Computed values

## rock salt AlN with Be on 12.5% of the cation sites and Ti on 12.5% of the cation sites, stress-free, one quasi-random Al36Be6Ti6N48 cell
r2SCAN meta-GGA results
remark: the same calculation in r2SCAN+rVV10 missed its lab check
energy relative to the wurtzite phase: 266.5 meV per formula unit

## vacancy-compensated Sc-doped rocksalt ZnO (Sc on 12.5% and vacancies on 6.25% of all cation sites), zero pressure, one Zn39Sc6O48 SQS
DFT-LDA results
remark: the same calculation in r2SCAN+rVV10 missed its lab check
energy relative to the wurtzite phase: 52.2 meV per formula unit

## rock salt Zn0.67Mg0.33O with S on 2.08% of the anion sites, zero pressure, one Zn32Mg16O47S SQS
DFT (PBEsol) results
remark: the same calculation in r2SCAN+rVV10 missed its lab check
energy relative to the wurtzite phase: 93.6 meV per formula unit

## AlN in the NaCl (B1) structure containing 4.17% strontium and 4.17% zirconium on the metal sites, zero pressure, one Al44Sr2Zr2N48 SQS
r2SCAN+rVV10 results
remark: this method missed its lab check
energy relative to the wurtzite phase: 364.9 meV per formula unit

## AlN in the NaCl (B1) structure containing 16.7% beryllium and 16.7% tin on the metal sites, zero pressure, one Al32Be8Sn8N48 SQS
HSE06 on r2SCAN+rVV10 geometries results
remark: the same calculation in r2SCAN+rVV10 missed its lab check
energy relative to the wurtzite phase: 424.5 meV per formula unit

## Al0.67Sc0.33N in the NaCl (B1) structure containing 4.17% zinc and 4.17% silicon on the metal sites, zero pressure, one Al28Sc16Si2Zn2N48 SQS
r2SCAN+rVV10 results
remark: this method missed its lab check
energy relative to the wurtzite phase: 141.6 meV per formula unit

## Be/Hf co-doped zinc-blende AlN (8.33% Be and 8.33% Hf, as fractions of cation sites), zero pressure, one Al40Be4Hf4N48 SQS
r2SCAN+rVV10 results
remark: not checked against measurements
energy relative to the wurtzite phase: 43.9 meV per formula unit

## B/Lu co-doped zinc-blende AlN (16.7% B and 16.7% Lu, as fractions of cation sites), zero pressure, one Al32B8Lu8N48 SQS
r2SCAN meta-GGA results
remark: not checked against measurements
energy relative to the wurtzite phase: 58.2 meV per formula unit

## rock salt-type AlN:Fe (4.17% of cations), zero pressure, one Al46Fe2N48 SQS
r2SCAN meta-GGA results
remark: the same calculation in r2SCAN+rVV10 missed its lab check
energy relative to the wurtzite phase: 347.5 meV per formula unit

## AlN with dual cation substitution by Zn (8.33%) and Sn (8.33%) in the layered-hexagonal (h-BN-type) phase, layers held planar, zero pressure, one Al40Zn4Sn4N48 SQS
r2SCAN meta-GGA results
remark: not checked against measurements
energy relative to the wurtzite phase: 269.1 meV per formula unit

## Li/Ta co-doped zinc-blende AlN (16.7% Li and 16.7% Ta, as fractions of cation sites), zero pressure, one Al32Li8Ta8N48 SQS
HSE06 on r2SCAN+rVV10 geometries results
remark: not checked against measurements
energy relative to the wurtzite phase: 51.9 meV per formula unit

## AlN in the NaCl (B1) structure containing 8.33% indium and 8.33% lutetium on the metal sites, zero pressure, one Al40In4Lu4N48 SQS
r2SCAN meta-GGA results
remark: the same calculation in r2SCAN+rVV10 missed its lab check
energy relative to the wurtzite phase: 427.0 meV per formula unit

## AlN with dual cation substitution by Mg (25%) and Ge (25%) in the layered-hexagonal (h-BN-type) phase, layers held planar, zero pressure, one Al24Mg12Ge12N48 SQS
HSE06 on r2SCAN+rVV10 geometries results
remark: not checked against measurements
energy relative to the wurtzite phase: 269.2 meV per formula unit

## ZB GaN:Ca (Ca on 18.8% of cation sites, compensating V_N on 6.25% of N sites), zero pressure, one Ga39Ca9N45 SQS
HSE06 on r2SCAN+rVV10 geometries results
remark: not checked against measurements
energy relative to the wurtzite phase: 88.6 meV per formula unit

## zinc blende ZnO with Se on 8.33% of the anion sites, stress-free, Zn48O44Se4 cell
r2SCAN+rVV10 results
remark: not checked against measurements
energy relative to the wurtzite phase: 20.5 meV per formula unit

## zinc blende Al0.75Sc0.25N with Ca on 2.08% of the cation sites and O on 2.08% of the anion sites, stress-free, one quasi-random Al35Sc12CaN47O cell
DFT (PBEsol) results
remark: not checked against measurements
energy relative to the wurtzite phase: 102.0 meV per formula unit

## AlN in the NaCl (B1) structure containing 8.33% gallium and 8.33% gadolinium on the metal sites, zero pressure, one Al40Ga4Gd4N48 SQS
DFT (PBEsol) results
remark: the same calculation in r2SCAN+rVV10 missed its lab check
energy relative to the wurtzite phase: 322.6 meV per formula unit

## sphalerite-type ZnO with Si occupying 2.08% of the cation sublattice and compensating vacancies occupying 2.08% of it, zero pressure, one Zn46SiO48 SQS
HSE06 on r2SCAN+rVV10 geometries results
remark: not checked against measurements
energy relative to the wurtzite phase: 25.1 meV per formula unit

## cubic zinc-blende BeO with 16.7% of the cations substituted by Mg, zero pressure, one Be40Mg8O48 SQS
DFT-LDA results
remark: not checked against measurements
energy relative to the wurtzite phase: 30.4 meV per formula unit

## AlN in the NaCl (B1) structure containing 8.33% calcium and 8.33% tin on the metal sites, zero pressure, one Al40Ca4Sn4N48 SQS
HSE06 on r2SCAN+rVV10 geometries results
remark: the same calculation in r2SCAN+rVV10 missed its lab check
energy relative to the wurtzite phase: 343.1 meV per formula unit

## sphalerite-type Zn0.67Mg0.33O with Sc occupying 12.5% of the cation sublattice and compensating vacancies occupying 6.25% of it, zero pressure, one Zn23Mg16Sc6O48 SQS
DFT-LDA results
remark: not checked against measurements
energy relative to the wurtzite phase: 15.6 meV per formula unit

## Mg/Hf co-doped zinc-blende AlN (12.5% Mg and 12.5% Hf, as fractions of cation sites), zero pressure, one Al36Mg6Hf6N48 SQS
DFT-LDA results
remark: not checked against measurements
energy relative to the wurtzite phase: 39.6 meV per formula unit

## zinc-blende-phase GaN alloyed with As on 2.08% of the anion sublattice, Ga48N47As supercell, cell shape and volume relaxed to zero stress
r2SCAN meta-GGA results
remark: not checked against measurements
energy relative to the wurtzite phase: 10.9 meV per formula unit

## Ca/Si co-doped zinc-blende Al0.75Sc0.25N (2.08% Ca and 2.08% Si, as fractions of cation sites), zero pressure, one Al34Sc12SiCaN48 SQS
DFT-LDA results
remark: not checked against measurements
energy relative to the wurtzite phase: 104.9 meV per formula unit

## Si/C co-substituted B1-Al0.75Sc0.25N (Si on 4.17% of cation sites, C on 4.17% of anion sites), zero pressure, one Al34Sc12Si2C2N46 SQS
r2SCAN+rVV10 results
remark: this method missed its lab check
energy relative to the wurtzite phase: 208.2 meV per formula unit

## Al0.75Sc0.25N with dual cation substitution by Zn (4.17%) and Si (4.17%) in the layered-hexagonal (h-BN-type) phase, layers held planar, zero pressure, one Al32Sc12Si2Zn2N48 SQS
HSE06 on r2SCAN+rVV10 geometries results
remark: not checked against measurements
energy relative to the wurtzite phase: 128.0 meV per formula unit

## zinc blende ZnS with Ca on 8.33% of the cation sites, stress-free, one quasi-random Zn44Ca4S48 cell
HSE06 on r2SCAN+rVV10 geometries results
remark: not checked against measurements
energy relative to the wurtzite phase: 1.1 meV per formula unit

## Zn/Hf co-doped zinc-blende Al0.67Sc0.33N (2.08% Zn and 2.08% Hf, as fractions of cation sites), zero pressure, one Al30Sc16HfZnN48 SQS
HSE06 on r2SCAN+rVV10 geometries results
remark: not checked against measurements
energy relative to the wurtzite phase: 117.5 meV per formula unit

## Zn/Ge co-doped zinc-blende AlN (25% Zn and 25% Ge, as fractions of cation sites), zero pressure, one Al24Zn12Ge12N48 SQS
HSE06 on r2SCAN+rVV10 geometries results
remark: not checked against measurements
energy relative to the wurtzite phase: 15.0 meV per formula unit

## AlN in the NaCl (B1) structure containing 25% magnesium and 25% zirconium on the metal sites, zero pressure, one Al24Mg12Zr12N48 SQS
DFT (PBEsol) results
remark: the same calculation in r2SCAN+rVV10 missed its lab check
energy relative to the wurtzite phase: -138.3 meV per formula unit

## ZnO with dual cation substitution by Li (16.7%) and In (16.7%) in the layered-hexagonal (h-BN-type) phase, layers held planar, zero pressure, one Zn32Li8In8O48 SQS
HSE06 on r2SCAN+rVV10 geometries results
remark: not checked against measurements
energy relative to the wurtzite phase: 59.8 meV per formula unit

## GaN in the NaCl (B1) structure containing 8.33% zinc and 8.33% germanium on the metal sites, zero pressure, one Ga40Zn4Ge4N48 SQS
DFT (PBEsol) results
remark: the same calculation in r2SCAN+rVV10 missed its lab check
energy relative to the wurtzite phase: 801.7 meV per formula unit